First-principles data

## InBi (space group P4/nmm)
WC results
remark: doubtful
mean Fermi velocity: 6.608 10⁵ m/s

## BeAuSb (space group P6$_3$mc)
DFT-PBE results
density of states within about 0.2 eV of the Fermi level: 0.127 states/eV per atom

## Al$_9$Fe$_2$Ba (space group P6/mmm), gold incorporated on the iron sublattice ($\mathrm{Au_{Fe}}$), x_Au = 16.7%
DFT-PBEsol results
density of states within about 0.4 eV of the Fermi level: 0.433 states/eV per atom

## ordered Hf$_{0.5}$Ti$_{0.5}$Si$_2$ (space group Amm2), (0 1 0) surface plane, 3.6-Å-thick slab
DFT-r2SCAN results
work function: 4.7 eV

## InLa$_6$Mg (space group P1)
PW91 results
density of states within about 0.4 eV of the Fermi level: 1.318 states/eV per atom

## Mo$_3$PtSe$_8$ (space group Pmm2)
vdW-DF results
remark: doubtful: it includes the strain energy of another functional's geometry
formation energy: -0.3 eV/atom

## WTaTe4 (space group P-6m2), V substituting for Ta, 1 in 4
DFT (LDA) results
remark: doubtful: it includes the strain energy of another functional's geometry
substitution energy: 0.0 eV

## beta-Ge$_3$N$_4$
PET-OMat-S (machine-learned potential) results
formation energy: -0.1 eV/atom
experiment: Ge3N4 (phase not stated): formation enthalpy = -15.1 kcal/mol (298 K)

## ordered PtPdSe$_2$Te$_{0.5}$S$_{1.5}$, nanosheet
PBE0@PBE results
remark: doubtful
electron affinity: 3.7 eV

## ordered WTe$_{0.75}$S$_{1.25}$, nanosheet
DFT-PBE results
formation energy: -0.5 eV/atom

## Ti2NbN3 (space group I4/mmm), (110) surface, 6.4 Å film
DFT-PBEsol results
density of states within about 0.2 eV of the Fermi level: 0.467 states/eV per atom

## SnCdS$_3$ (space group R3m), nanosheet, 1L
PBE+D3(BJ) results
density of states within about 0.2 eV of the Fermi level: 0.337 states/eV per atom

## NiPdCoFe$_3$ (space group P4mm)
DFT (LDA) results
density of states within about 0.4 eV of the Fermi level: 1.083 states/eV per atom
spin polarisation near the Fermi level: -43.17 %
largest spin moment on one atom: 2.748 μB

## ordered Ge$_{1.5}$Si$_{1.5}$C (space group P3m1)
DFT-r2SCAN results
density of states within about 0.4 eV of the Fermi level: 0.111 states/eV per atom

## NiCoO$_3$ (space group R3c)
DFT-PBE results
volume: 9 Å³/atom

## PbHg$_3$Na$_4$Li$_8$ (space group Pm-3m)
PET-OMat-S (machine-learned potential) results
bulk modulus: 20 GPa

## CrLiAsBr (space group P3m1), neutral vacancy on the arsenic sublattice ($\mathrm{V_{As}}$), simulation box of 36 atoms
DFT-PBE results
net spin moment of the cell: 30 μB
largest spin moment on one atom: 3.338 μB

## 2H-LiNbS2 (space group P63/mmc), (11-20) surface, 8.4 Å film
HSE06@PBE results
calculated band gap: 0.5 eV

## SnCuAg (space group I4/mmm), (0 0 1) surface plane, 6.6-Å-thick slab
DFT-r2SCAN results
remark: doubtful
density of states within about 0.2 eV of the Fermi level: 0.389 states/eV per atom

## Co$_2$Mg (space group P6$_3$/mmc), (10-10) surface plane, 8.2-Å-thick slab
DFT-PBEsol results
surface energy: 1.8 J/m2

## Mn$_2$SbPSe$_6$ (space group R3), nanosheet, 1L
r2SCAN+rVV10 results
density of states within about 0.2 eV of the Fermi level: 0.250 states/eV per atom
spin polarisation near the Fermi level: 99.44 %
largest spin moment on one atom: 3.977 μB

## Y$_2$GeSiO$_7$ (space group Cm), neutral vacancy on the yttrium sublattice ($\mathrm{V_{Y}}$), simulation box of 33 atoms
DFT-PBE results
net spin moment of the cell: 2.999 μB
largest spin moment on one atom: 0.459 μB

## ordered LiTa$_{0.5}$Nb$_{0.5}$S$_3$ (space group R3), neutral niobium antisite on the lithium site ($\mathrm{Nb_{Li}}$) (site 2 of 2), 30-atom supercell, referenced to the pure elements
optB86b-vdW results
remark: doubtful: it includes the strain energy of another functional's geometry
formation energy: 0.3 eV

## GaAlN2 (space group P4/mmm), (110) surface, 10.3 Å film
BLYP results
ionization energy: 4.0 eV

## NbScN$_2$Br$_2$ (space group Pmm2), nanosheet, 2 monolayers
PBE+D3(BJ) results
remark: doubtful
ionization energy: 6.9 eV

## MgGaInO$_4$ (space group R3m), neutral vacancy on the magnesium sublattice ($\mathrm{V_{Mg}}$), simulation box of 28 atoms
DFT-PBEsol results
net spin moment of the cell: 2 μB
largest spin moment on one atom: 0.379 μB

## InGa2Al3Sb6 (space group P31m), (10-10) surface, 6.7 Å film
DFT-PBE results
electron affinity: 4.5 eV

## Cu$_4$Ni (space group C2/m), (1 0 0) surface plane, 3.6-Å-thick slab
MACE-MPA-0 (machine-learned potential) results
surface energy: 1.6 J/m2

## anti-rutile Ti$_2$N, (0 0 1) surface plane, 6.0-Å-thick slab
DFT-r2SCAN results
density of states within about 0.2 eV of the Fermi level: 0.937 states/eV per atom

## SnGeSiN4 (space group Cc), Ga substituting for Sn, 1 in 4
DFT-PBE results
net spin moment of the cell: 0.986 μB
largest spin moment on one atom: 0.062 μB

## SnPb$_5$S$_3$Se$_3$ (space group P1), chlorine incorporated on the sulfur sublattice ($\mathrm{Cl_{S}}$) (next to 5 Pb and 1 Sn), 1 out of 6
SCAN results
remark: doubtful: it includes the strain energy of another functional's geometry
substitution energy: -0.2 eV

## AgCo (space group P-6m2), (11-20) surface plane, 6.7-Å-thick slab
DFT-PBEsol results
work function: 4.4 eV